## pair of neutral Si and Cr atoms in vacuum, energies in the center-of-mass system, collision at zero impact parameter, lowest state found
scalar-relativistic Hartree-Fock results
remark: not checked against measurements
closest-approach distance at 1 eV: 1.994 Å
closest-approach distance at 3 eV: 1.781 Å
closest-approach distance at 10 eV: 1.475 Å
closest-approach distance at 30 eV: 1.192 Å
closest-approach distance at 100 eV: 0.918 Å
closest-approach distance at 300 eV: 0.679 Å

## pair of neutral Be and Si atoms in vacuum, energies in the center-of-mass system, collision at zero impact parameter, lowest state found
scalar-relativistic LDA results
remark: not checked against measurements
closest-approach distance at 1000 eV: 0.2397 Å
closest-approach distance at 3000 eV: 0.1272 Å

## an isolated pair of neutral Mn and Pt atoms, lowest electronic state found, head-on collision, by centre-of-mass energy
scalar-relativistic ωB97M-V results
remark: not checked against measurements; lacks spin-orbit coupling, which matters here
closest-approach distance at 1 eV: 1.798 Å
closest-approach distance at 3 eV: 1.712 Å
closest-approach distance at 10 eV: 1.544 Å
closest-approach distance at 30 eV: 1.326 Å
closest-approach distance at 100 eV: 1.078 Å

## pair of neutral Ag and Ba atoms in vacuum, energies in the center-of-mass system, collision at zero impact parameter, lowest state found
scalar-relativistic ωB97M-V results
remark: not checked against measurements
closest-approach distance at 1000 eV: 0.729 Å
closest-approach distance at 3000 eV: 0.527 Å